First-principles data

Calculations on ScBN2 [P3m1] with HSE06 yield a calculated minimum direct band gap of 3.214 eV and a harmonic average of the effective mass of holes over crystal directions of 1.062 m₀.
With r2SCANh, we obtain for ordered Cd0.25Hg0.25Zn0.5Te [Pm] (+2.4% equibiaxial strain in (001), other strain components zero) a calculated minimum direct band gap of 1.073 eV.